{"compound": "amorphous SiO2 with 4.1 OH/nm²", "system": "reaction O-H* + Mo(PhEt)2 → O-Mo(PhEt)(PhEt·H)* (Mo(PhEt)2 = bis(ethylbenzene)molybdenum) at a full inhibitor layer of bis(dimethylamino)dimethylsilane (bound by SiMe2(NMe2)2 + H* → SiC4H12N* + C2H7N; 2.1 per nm²), less one molecule per cell,, 1.45 nm² supercell", "method": "r2SCAN+rVV10", "remark": "a spectator ligand has slipped on or left its metal; an unconfirmed saddle; one patch of a glass that a learned potential made; the reference layer relaxed to a lower form; the slab has a lower form", "reacting H-C distance at the transition state [Å]": 2.02, "reacting Mo-O distance at the transition state [Å]": 2.33, "reacting O-H distance at the transition state [Å]": 1.33, "reacting Mo-C distance at the transition state [Å]": 2.22}